Within r²SCAN+rVV10, the removal of one surface atom as AlCl3(g) on restructured amorphous Al2O3 bearing OH groups, of which 5.4 per nm² have been replaced with chlorine (1.11 nm² cell) (remark: not checked against measurements; a rebuilt layer, which a real surface needn't reach; an upper bound; one patch of a glass that a learned potential made) is found to have a removal energy (at the easiest site found, with any ligands taken from the surface) of 5.17 eV.

A C atom (bonded to 3 H and C; one of 9 alike) of gaseous tris(tert-butoxo)bismuth (Bi(OtBu)3) (isolated molecule) was studied in PBEsol ΔSCF on r²SCAN+rVV10 geometries (remark: its lab check passed, but lacked some of these elements), where its core-level C 1s binding energy (from the vacuum level, calibrated to one measured line) equals 290.04 eV and its core-level C 1s binding-energy shift (relative to C bonded to 4 H in gaseous CH4) equals -0.80 eV.

Within rev-vdW-DF2//r²SCAN+rVV10, the reaction N-H* + HfCp(NMe2)3 → N-Hf(C5H5)(NMe2)2* + HNMe2 (HfCp(NMe2)3 = (cyclopentadienyl)tris(dimethylamido)hafnium) at a full inhibitor layer of acetylacetone (enol) (bound by Hacac + NH2* → C5H7O2* + NH3; 3.4 per nm²), less one molecule per cell, on amorphous Si3N4 with 4.3 NH2 and 4.3 NH per nm² (1.16 nm² cell) (remark: not checked against measurements; from a constrained structure, not a true saddle; its edge-sharing tetrahedra may be unusually reactive; one patch of a glass that a learned potential made; the slab has a lower form) is found to have a transition-state energy (relative to the separated reactants) of 1.57 eV, an activation barrier (from the adsorbed state) of 2.35 eV and a shift of the transition-state energy by the inhibitor (inhibited less uninhibited surface, each at its best site) of 1.88 eV.

Within r²SCAN+rVV10, antipolar orthorhombic (Pbca) HfO2 with Sr on 6.25% of the cation sites and compensating vacancies on 3.12% of the O sites, with the dopants filling adjacent cation planes in turn, normal to the polar phase's b axis (stress-free, Hf30Sr2O62 cell) is found to have an effective coordination number of Sr of 6.9, a mean bond length of Sr of 2.492 Å, an effective coordination number of Hf of 6.5, a mean bond length of Hf of 2.122 Å, an effective coordination number of O of 3.3 and a mean bond length of O of 2.124 Å.

the dissociation step *CHCHCC → *C2H2 + *C2 on the (110) facet of Mo was studied in harmonic transition-state theory on optB88-vdW//rev-vdW-DF2 (remark: the same calculation in rev-vdW-DF2 missed its lab check on barriers), where its log10 of the forward rate constant in s⁻¹ (200 °C) equals 9.9, its log10 of the forward rate constant in s⁻¹ (300 °C) equals 10.4, its log10 of the forward rate constant in s⁻¹ (400 °C) equals 10.8 and its log10 of the backward rate constant in s⁻¹ (300 °C, per site at unit coverages) equals 0.6.

Within rev-vdW-DF2 with spin-orbit coupling, the MoSSe-on-WSe2 bilayer in metal-over-metal AbA CbC stacking (S-Mo-Se, S facing WSe2) (sites lettered from the bottom, anions in capitals, strained to a common lattice) (remark: not checked against measurements) is found to have a valence band maximum relative to the vacuum above (at K) of -4.469 eV, a share of the valence band maximum on layer 1 from the bottom of 99 %, a share of the valence band maximum on layer 2 from the bottom of 1 %, a conduction band minimum relative to the vacuum above (at K) of -4.025 eV, a share of the conduction band minimum on layer 1 from the bottom of 0.00 % and a share of the conduction band minimum on layer 2 from the bottom of 100 %.

Within LAK on r²SCAN geometries, an O atom (neighbours Ga at 1.84 Å (which has 4 O), Ga at 1.90 Å (5 O), In at 2.13 Å (4 O); 3.03 Å from the defect) at interstitial H (charge -1; as H on metal; nearest metals In at 1.7 Å, Zn at 3.0 Å, Ga at 3.2 Å, Zn at 3.4 Å and Zn at 3.5 Å) in amorphous InGaZnO4 (cooled at 270 K/ps) (remark: such values missed their lab check; a learned potential made the glass; usually not the lowest form at this charge) is found to have a quadrupole coupling C_Q of ¹⁷O of 6.03 MHz and a field-gradient asymmetry η of 0.18.

an O vacancy near the interface of SiO2 on Si(001) (0.2 Å into the Si from interface 2, at a site bonded to 2 Si) was studied in HSE06 (remark: one site in one model), where its net spin moment (charge state +2) equals 0.00 μB and its shortest distance across the vacancy, Si-Si (charge state +2) equals 4.24 Å.

Within transition-state theory on optB88-vdW//r²SCAN+rVV10, the reaction HfCp(NMe2)3 → C11H22HfN3* + H* (by C-H scission; HfCp(NMe2)3 = (cyclopentadienyl)tris(dimethylamido)hafnium) at a full inhibitor layer of hexafluoroacetylacetone (enol) (bound by Hhfac → C5HO2F6* + ½ H2; 2.7 per nm²), less one molecule per cell, on clean Cu(111) (1.48 nm² cell, gas at 10 Pa) (remark: not checked against measurements; an unconfirmed saddle; the inhibitors move aside, over an unknown barrier; with estimated vibrations) is found to have a Arrhenius activation energy of the reaction from the adsorbed state (250 °C) of 0.47 eV, a log10 of the rate constant of the reaction from the adsorbed state in s⁻¹ (250 °C) of 8.2 and a log10 of the reaction probability per collision (250 °C) of 0.0.

P42/nmc-phase Hf0.5Zr0.5O2 with 6.25% Ge cation substitution and uncompensated vacancies on 1.56% of the O sites (stress-free, one quasi-random Hf15Zr15Ge2O63 cell) was studied in r²SCAN+rVV10 (remark: this method missed its lab check; the tetragonal cell is distorted, and is tetragonal only on average; functionals disagree widely), where its mean static permittivity (at fixed strain) equals 42.5, its lowest principal static permittivity (at fixed strain) equals 20.5, its middle principal static permittivity (at fixed strain) equals 39.8 and its highest principal static permittivity (at fixed strain) equals 67.1.

Within transition-state theory on r²SCAN+rVV10, the reaction BuSH → SBu* + H* (by S-H scission, opening one of the surface's Si-Si bonds; BuSH = butanethiol) on Si(100) (2×1) reconstructed surface with every dimer atom capped by one H (1.18 nm² cell, gas at 10 Pa) (remark: this method missed its lab check on sticking probabilities) is found to have a Arrhenius activation energy of the reaction from the adsorbed state (250 °C) of 1.37 eV, a log10 of the prefactor of the reaction from the adsorbed state in s⁻¹ (250 °C) of 12.3, a log10 of the rate constant of the reaction from the adsorbed state in s⁻¹ (250 °C) of -0.9, a log10 of the reverse rate constant in s⁻¹ (250 °C) of -4.9 and a log10 of the reaction probability per collision (250 °C) of -15.1.

Within RPBE on rescaled r²SCAN geometries, a freestanding 0.72 nm thick membrane with (0001) surface orientation, made of TaN [No. 187] (5 atomic layers, both faces Ta-terminated, with 6.7 Cl atoms/nm² adsorbed in an ordered layer on the top face, 300 K, current along [1-100]) (remark: not checked against measurements; a slightly lower magnetic state may exist; the adsorbed atoms are so close that they probably repel and overlap) is found to have a ballistic conductance per width (Fermi level shifted by -0.2 eV) of 6.62 G₀/nm, a ballistic conductance per width (Fermi level shifted by -0.1 eV) of 5.72 G₀/nm, a ballistic conductance per width (Fermi level shifted by +0.1 eV) of 3.46 G₀/nm and a ballistic conductance per width (Fermi level shifted by +0.2 eV) of 2.62 G₀/nm.

the bimolecular gas-phase exchange MoO2I2 + SiH(CH3)3 → MoH(O)2I + SiI(CH3)3 was studied in ωB97X-D3(BJ), where its Mo-I distance (reacting bond in the first reactant) equals 2.57 Å, its Mo-I Mayer bond order (reacting bond in the first reactant) equals 1.12, its Hirshfeld charge on the Mo in the first reactant equals 0.75 e, its Si-H distance (reacting bond in the second reactant) equals 1.49 Å, its Si-H Mayer bond order (reacting bond in the second reactant) equals 0.94 and its Hirshfeld charge on the Si in the second reactant equals 0.36 e.

Within r2SCAN, an O atom (bonded to 4 In; 3.62 Å from the defect) at interstitial H (charge -1; as a hydroxyl; nearest metals Ga at 2.4 Å, In at 2.6 Å, In at 2.7 Å, In at 2.8 Å and In at 3.2 Å) in amorphous In-Ga-Zn oxide (In:Ga:Zn = 4:1:1) (remark: not checked against measurements; a learned potential made the glass; metals trap two of the electrons, and in HSE06 such forms are almost never as stable as charge +1; includes a lasting rearrangement of the glass; without the cell's charged background, about 0.2 eV higher per unit of positive charge; with the core hole its sign may differ) is found to have an initial-state O 1s binding-energy shift (relative to its element's mean in the defect-free film) of 0.34 eV and an initial-state O 1s binding-energy shift (relative to the same atom without the defect) of 0.21 eV.

An O atom (in C2H6AlO3; bonded to 2 O) of the adsorbed product of the step O-AlMe2* + O3 → O-AlMe(CH2-OOOH)* (earlier: AlMe3 monomer binds at O-H and loses Me as CH4) on hydroxylated α-cristobalite SiO2(101) (single silanols, 4.9 OH/nm²) (coverage 0.61 per nm²) was studied in r²SCAN on r²SCAN+rVV10 geometries (remark: the product may have lower forms; less sure, as electrons probably drifted into a level that the hole pulls down), where its Bader charge of O (with the core hole, counting its charge) equals 0.05 e and its adsorbate's gain of Bader electrons with the core hole (which overstates the charge transfer) equals 0.12.

Within DD-r²SCAN, Co_Hf in ordered Hf0.5Zr0.5O2 [No. 7] (an ordered alloy, in its lowest form at each charge) (remark: not checked against measurements) is found to have a relaxation volume (charge -2, Fermi level at the valence band top) of 2.7 Å³ and a relaxation volume (charge -2, Fermi level at the conduction band bottom) of -1.7 Å³.